Calculated properties

formula & symmetry & functional & mean atomic volume [Å^3/atom] \\
\hline
CoIrSrSi2 & I-4m2 & optPBE-vdW & 17.6 \\